r2SCAN on r2SCAN+rVV10 geometries run on Sc substituting for Al paired with an N vacancy at the 180° domain wall on (21-30) in wurtzite AlN, stepped IDB* (a kink each 2½ cells), propagating through movement of those kinks, net defect charge +1, defect coordinates (0.333, 0.667, 0) and (-0.333, 0.333, 0) referred to the cell of the nonpolar parent phase, one defect in each 123 Å² of wall (remark: not checked against measurements; uncorrected for its images' field, which can attract the wall) finished: overall energy barrier for the domain wall to pass the defect, easier direction = 1.864 eV, highest overall energy barrier for domain-wall motion past the defect in the harder direction = 1.921 eV
PBEsol on r2SCAN+rVV10 geometries run on O-site N dopant at a head-to-tail 90° domain wall on the (101) plane of tetragonal PbTiO3, one defect per 89 Å² of domain wall, in charge state -1, at reduced coordinates (0.5, 0.5, 0) of the nonpolar parent cell (remark: not checked against measurements; the periodic cell distorts the wall's potential step; uncorrected for its images' field, which can attract the wall; a lower bound) finished: overall energy barrier for the domain wall to pass the defect, easier direction = 0.101 eV, highest overall energy barrier for domain-wall motion past the defect in the harder direction = 0.102 eV